[r2SCAN meta-GGA] CsY4BiTe4 (R3m, No. 160): net spin moment = 0.00 μB per atom
[r2SCAN+rVV10] LiIn3GaP3TeS (Imm2, No. 44): net spin moment = 0.00 μB per atom
[r2SCAN meta-GGA] Hf2Ir (Fd-3m, No. 227): net spin moment = 0.00 μB per atom
[r2SCAN+rVV10] BaTiTeO6 (Pmc2_1, No. 26): net spin moment = 0.00 μB per atom
[r2SCAN meta-GGA] Ba2TlBi2 (Immm): net spin moment = 0.00 μB per atom
[r2SCAN meta-GGA] half-Heusler MgCuSn: net spin moment = 0.00 μB per atom
[r2SCAN meta-GGA] Zr2BeBN (R-3m): net spin moment = 0.00 μB per atom
[r2SCAN meta-GGA] SrFe2Si2 (I4/mmm, No. 139): net spin moment = 0.00 μB per atom